Within r²SCAN, Ca$_{9}$Ag$_{2}$Al$_{7}$ (Pmmm) is found to have a formation energy from the elements of -0.18 eV per atom.